LDA on r2SCAN+rVV10 geometries predicts that a short-circuited Mo(110)/Hf₀.₅Zr₀.₅O₂(001)/Mo(110) capacitor with a polar Pca2_1 film (8 cation planes thick, ordered alloy, bcc Mo strained to fit the film, abrupt single-domain model, polarization counted from cubic fluorite, with Sr in place of all the outermost cations and 1 O removed for each outermost cation at its top interface, polarized away from the top interface) (remark: not checked against measurements) has a change in electron barrier height at the top interface relative to the stoichiometric interface of 0.61 eV. TASK on r2SCAN+rVV10 geometries gives a wurtzite Al₀.₆₇Sc₀.₃₃N(0001) thin-film capacitor with its top and bottom Mo(110) electrodes shorted together (8 cation planes thick, ordered alloy with zigzag chains of the rarer cation, bcc Mo strained to fit the film, single domain, with 1/3 O added for each outermost cation at its top interface, polarized toward the top interface) (remark: not checked against measurements; an interface reacted) a change in electron barrier height at the top interface relative to the stoichiometric interface of -0.19 eV. LDA on r2SCAN+rVV10 geometries gives a shorted BaTiO₃-based FeCAP (P4mm phase, (001) orientation) with Pt(001) electrodes (17 cation planes thick, ending in BaO, fcc Pt strained to fit the film, abrupt single-domain model, with Pb in place of all the outermost cations at its top interface, polarized toward the top interface) (remark: not checked against measurements) a change in electron barrier height at the top interface relative to the stoichiometric interface of -0.41 eV. r2SCAN+rVV10 gives a slab of Pca2_1 Hf₀.₅Zr₀.₅O₂(111) in contact on both sides with the (111) surface of short-circuited platinum electrodes (6 cation planes thick, ordered alloy, fcc Pt strained to fit the film, abrupt single-domain model, polarization counted from cubic fluorite, with 1/2 O added for each outermost cation at its top interface, polarized toward the top interface) (remark: not checked against measurements; an electrode reconstructed; the film became distorted at an interface; an electrode reconstructed in the reference capacitor) a change in electron barrier height at the top interface relative to the stoichiometric interface of 1.18 eV. LDA on r2SCAN+rVV10 geometries gives ferroelectric orthorhombic (Pca2_1) Hf₀.₅Zr₀.₅O₂(001) sandwiched between RuAl(110) electrodes under short-circuit conditions (8 cation planes thick, ordered alloy, CsCl-type RuAl strained to fit the film, abrupt single-domain model, polarization counted from cubic fluorite, with 1 O removed for each outermost cation at its top interface, polarized toward the top interface) (remark: not checked against measurements; a band edge may be pinned at the Fermi level) a change in electron barrier height at the top interface relative to the stoichiometric interface of -1.14 eV. PBEsol on r2SCAN+rVV10 geometries predicts that (001)-oriented polar orthorhombic Hf₀.₅Zr₀.₅O₂ (space group Pca2_1) between short-circuited oxygen-terminated RuO₂(100) electrodes (8 cation planes thick, ordered alloy, rutile RuO2 strained to fit the film, abrupt single-domain model, polarization counted from cubic fluorite, with 1 O added for each outermost cation at its top interface, polarized toward the top interface) (remark: not checked against measurements; carriers spilled into the film in r2SCAN+rVV10, so barriers and fields reflect a pinned band edge, not the interface; sensitive to spin in the reference capacitor; the reference film became distorted at an interface) has a change in electron barrier height at the top interface relative to the stoichiometric interface of 2.79 eV. LDA on r2SCAN+rVV10 geometries predicts that a short-circuited Ru(0001)/Hf₀.₅Zr₀.₅O₂(111)/Ru(0001) capacitor with a polar Pca2_1 film (6 cation planes thick, ordered alloy, hcp Ru strained to fit the film, abrupt single-domain model, polarization counted from cubic fluorite, with Zr in place of all the outermost cations at its top interface, polarized away from the top interface) (remark: not checked against measurements) has a change in electron barrier height at the top interface relative to the stoichiometric interface of 0.02 eV. PBEsol on r2SCAN+rVV10 geometries gives (001)-oriented polar orthorhombic Hf₀.₅Zr₀.₅O₂ (space group Pca2_1) between short-circuited oxygen-terminated IrO₂(100) electrodes (8 cation planes thick, ordered alloy, rutile IrO2 strained to fit the film, abrupt single-domain model, polarization counted from cubic fluorite, with 1/2 O removed for each outermost cation at its top interface, polarized away from the top interface) (remark: not checked against measurements; the reference film became distorted at an interface) a change in electron barrier height at the top interface relative to the stoichiometric interface of -1.08 eV.